formula & space group & functional & remark & result \\
\hline
Al2InP2As & P3m1 & PBEsol & - & harmonic average of the effective mass of holes over crystal directions 0.248 m_0; arithmetic mean of the Voigt and Reuss shear moduli 38.15 GPa; Young's modulus (Voigt–Reuss–Hill average) 97.80 GPa; stiffness matrix element C11 133.1 GPa; stiffness matrix element C12 49.50 GPa \\
Al6As5P & Cm & optB88-vdW & - & harmonic average of the effective mass of holes over crystal directions 0.268 m_0 \\
Zn2KRbF6 & Fm-3m & PBEsol & doubtful & harmonic average of the effective mass of holes over crystal directions 1.120 m_0 \\
Zr2SrBaO6 & Fm-3m & RPBE & doubtful & harmonic average of the effective mass of holes over crystal directions 1.335 m_0 \\